{"formula": "BaIrSiO6", "sg": "P312", "case": "+1% uniaxial strain along [11-20]", "xc": "r2SCAN+rVV10", "magnetic moment per atom [μ_B/atom]": 0.32}
{"formula": "half-Heusler DyPdBi", "xc": "PBEsol+U+SOC", "remark": "not the ground state", "magnetic moment per atom [μ_B/atom]": 1.64}
{"formula": "GdGaO3", "sg": "R-3c, rhombohedral", "case": "at the lattice parameters of GdAlO3", "xc": "PBEsol", "magnetic moment per atom [μ_B/atom]": 1.40}
{"formula": "ReNb2S2Se4", "sg": "P3m1", "xc": "r2SCAN+rVV10+SOC", "magnetic moment per atom [μ_B/atom]": 0.11}
{"formula": "orthorhombic CuGeO3", "sg": "Pmma", "case": "-1.5% uniaxial strain along [010], other dimensions held", "xc": "r²SCAN", "remark": "not the ground state", "magnetic moment per atom [μ_B/atom]": 0.20}
{"formula": "FeAl", "sg": "Imma, orthorhombic", "xc": "LDA", "magnetic moment per atom [μ_B/atom]": 0.84}
{"formula": "TiCu3", "sg": "Pm-3m, cubic", "xc": "HSE06", "magnetic moment per atom [μ_B/atom]": 0.61}
{"formula": "Ti4Co2Al3Ga3", "sg": "I4/mmm, tetragonal", "xc": "SOGGA", "magnetic moment per atom [μ_B/atom]": 0.00}
{"formula": "SrMoF6", "sg": "P312, trigonal", "case": "-0.8% biaxial strain parallel to (11-20)", "xc": "AM05", "magnetic moment per atom [μ_B/atom]": 0.25}
{"formula": "Cr3Cu2", "sg": "I4/mmm, tetragonal", "case": "under an applied pressure of 4 GPa", "xc": "r²SCAN", "remark": "doubtful", "magnetic moment per atom [μ_B/atom]": 0.67}
{"formula": "Ti3NbCu2", "sg": "P4/mmm", "case": "on the lattice of Ti3NbPd2", "xc": "PBEsol", "magnetic moment per atom [μ_B/atom]": 0.17}
{"formula": "InNiF6", "sg": "R-3, rhombohedral", "xc": "HSE06", "remark": "doubtful: the run may have ended in a false, metastable or unconverged electronic or spin state", "magnetic moment per atom [μ_B/atom]": 0.12}
{"formula": "VNbO4", "sg": "Cmm2", "xc": "PBEsol+SOC", "magnetic moment per atom [μ_B/atom]": 0.33}
{"formula": "NaMoTl2F6", "sg": "Fm-3m, cubic", "case": "+2% biaxial strain parallel to (111)", "xc": "PBEsol+SOC", "magnetic moment per atom [μ_B/atom]": 0.30}
{"formula": "K3CrMo2O6", "sg": "C2/m, monoclinic", "xc": "r²SCAN", "remark": "not the ground state; doubtful: the cell isn't fully relaxed", "magnetic moment per atom [μ_B/atom]": 0.58}
{"formula": "Ti2PbO2", "sg": "I4/mmm, tetragonal", "xc": "r²SCAN", "magnetic moment per atom [μ_B/atom]": 0.28}
{"formula": "CuC2N2Se2", "sg": "P-1, triclinic", "case": "at the lattice parameters of CuC2N2S2", "xc": "rVV10", "magnetic moment per atom [μ_B/atom]": 0.14}
{"formula": "ScIr2Pb", "sg": "Fm-3m, cubic", "xc": "r2SCAN+SOC", "magnetic moment per atom [μ_B/atom]": 0.24}
{"formula": "CrFe2ScN", "sg": "P4/mmm", "xc": "r2SCAN+SOC", "magnetic moment per atom [μ_B/atom]": 0.35}
{"formula": "Ba2V3O9", "sg": "P21, monoclinic", "case": "ε = +2.25% along [001], all other strain components zero", "xc": "HSE06", "magnetic moment per atom [μ_B/atom]": 0.07}
{"formula": "MgTiCu2", "sg": "P4/mmm, tetragonal", "xc": "HSE03", "magnetic moment per atom [μ_B/atom]": 0.22}
{"formula": "L12 FePt3", "sg": "Pm-3m", "case": "-1.5% uniaxial strain along [110]", "xc": "PBEsol", "remark": "not the ground state", "magnetic moment per atom [μ_B/atom]": 1.07, "observed": "unstrained FePt3 (disordered, Fm-3m): saturation moment per atom = 1 μB (disordered by plastic deformation, 24.9 at.% Fe)"}
{"formula": "FeNi5Te6", "sg": "R-3", "xc": "r²SCAN", "remark": "doubtful", "magnetic moment per atom [μ_B/atom]": 0.19}
{"formula": "TiAg2Au", "sg": "Fmmm, orthorhombic", "xc": "r²SCAN", "magnetic moment per atom [μ_B/atom]": 0.32}
{"formula": "PbMnBr2I2", "sg": "C2/m, monoclinic", "case": "at the lattice parameters of PbCdBr2I2", "xc": "rVV10", "magnetic moment per atom [μ_B/atom]": 0.83}
{"formula": "LaMn2Si2", "sg": "I4/mmm, tetragonal", "xc": "r²SCAN", "remark": "doubtful", "magnetic moment per atom [μ_B/atom]": 0.90, "observed": "saturation moment per atom = 0.616 μB (ThCr2Si2 type, powder, 4.2 K, at 20 kOe, Faraday method)"}
{"formula": "MnIrCu2", "sg": "I4/mmm", "xc": "r²SCAN", "magnetic moment per atom [μ_B/atom]": 1.03}
{"formula": "MnRh2", "sg": "C2/m, monoclinic", "case": "at the lattice parameters of MnPd2", "xc": "HSE06", "magnetic moment per atom [μ_B/atom]": 1.47}
{"formula": "VCu2", "sg": "Cmcm, orthorhombic", "case": "at the lattice parameters of VAu2", "xc": "HSE06", "remark": "doubtful: the cell isn't fully relaxed", "magnetic moment per atom [μ_B/atom]": 0.03}
{"formula": "CoPdPt2N", "sg": "P4/mmm, tetragonal", "case": "at the lattice parameters of CoPdNi2N", "xc": "HSE06", "magnetic moment per atom [μ_B/atom]": 0.55}
{"formula": "Sr2RuZnO6", "sg": "I4/m, tetragonal", "xc": "HSE06", "magnetic moment per atom [μ_B/atom]": 0.20}
{"formula": "Zr2Ti2CoIrSi4", "sg": "C222, orthorhombic", "xc": "HSE12s", "magnetic moment per atom [μ_B/atom]": 0.23}